Q: What does HSE06 give for interstitial Mg in InAl3As4 (P-43m) (an ordered alloy)?
A: The distance from the Mg atom to its nearest neighbour, As (charge +2) is 2.56 Å.